Simulation summary

compound; method; shortest interatomic distance across the interface [Å]; interface dipole potential step ΔV [eV]
cubic Laves phase PrPt2 (111) deposited on tetragonal PbTiO3 (100); r2SCAN+rVV10; 2.45; -0.350
monoclinic ZrTe3 (001) deposited on cubic Y3Al5O12 (100); r2SCAN+rVV10; 2.00; 0.294
hexagonal Zr (0001) deposited on tetragonal AgInSe2 (110); r2SCAN+rVV10; 2.59; -0.358
tetragonal Ta2B (001) deposited on orthorhombic Sr3Sn2O7 (100); r2SCAN+rVV10; 2.06; 4.10